{"formula": "(100) Cr₂CoC surface", "sg": "Pnma", "case": "7.7 Å thin film", "xc": "LDA", "magnetic moment per atom [Bohr magnetons per atom]": 0.11}
{"formula": "(001) IrNiO₄ surface", "sg": "P2/c", "case": "10.0 Å thin film", "xc": "HSE06", "magnetic moment per atom [Bohr magnetons per atom]": 0.17}
{"formula": "(112̄0) AuCrTe₂ surface", "sg": "R3̄m", "case": "9.9 Å thin film", "xc": "HSE12s", "magnetic moment per atom [Bohr magnetons per atom]": 0.77}
{"formula": "MnHfSb2", "sg": "P-3m1", "case": "(10-10) surface, 13.7 Å film", "xc": "HSE06", "magnetic moment per atom [Bohr magnetons per atom]": 1.09}
{"formula": "(100) B19 TiAu surface", "sg": "Pmma", "case": "9.2 Å thin film", "xc": "AM05", "magnetic moment per atom [Bohr magnetons per atom]": 0.47}
{"formula": "VSn₂PtS₈", "sg": "Cm", "xc": "HSE06+D3(BJ)", "magnetic moment per atom [Bohr magnetons per atom]": 0.08}
{"formula": "PdNi₄Cu₄", "sg": "I4/mmm", "xc": "HSE06", "magnetic moment per atom [Bohr magnetons per atom]": 0.30}
{"formula": "CoNi", "case": "(001) film, about 8 Å thick ({10-11} on the underlying hexagonal axes)", "xc": "r²SCAN", "magnetic moment per atom [Bohr magnetons per atom]": 1.28}
{"formula": "HfNbNi₂Si₄", "sg": "P4mm", "xc": "PBEsol", "remark": "doubtful", "magnetic moment per atom [Bohr magnetons per atom]": 0.00}
{"formula": "(100) LaCuCoP₂ surface", "sg": "I4̄m2", "case": "5.9 Å thin film", "xc": "rMS-RPBEl", "magnetic moment per atom [Bohr magnetons per atom]": 0.13}
{"formula": "RhCo2", "sg": "P4/nmm", "xc": "optPBE-vdW", "magnetic moment per atom [Bohr magnetons per atom]": 1.10}
{"formula": "RuCoCu₂", "sg": "P4/mmm", "xc": "PBEsol+SOC", "magnetic moment per atom [Bohr magnetons per atom]": 0.47}
{"formula": "(100) NdCuGa₃ surface", "sg": "I4mm", "case": "4.2 Å thin film", "xc": "PBEsol", "magnetic moment per atom [Bohr magnetons per atom]": 0.69}
{"formula": "TaNbCrFe", "sg": "P4mm", "xc": "r²SCAN", "magnetic moment per atom [Bohr magnetons per atom]": 0.26}
{"formula": "(110) Mn₃Fe₃Ni₄ surface", "sg": "P4/mmm", "case": "5.2 Å thin film", "xc": "PBEsol", "magnetic moment per atom [Bohr magnetons per atom]": 2.15}
{"formula": "(110) CrIr surface", "sg": "P4/mmm", "case": "16.8 Å thin film", "xc": "TASK", "remark": "doubtful: the cells may be in different spin or electronic states, so their differences needn't come from the stated change", "magnetic moment per atom [Bohr magnetons per atom]": 1.50}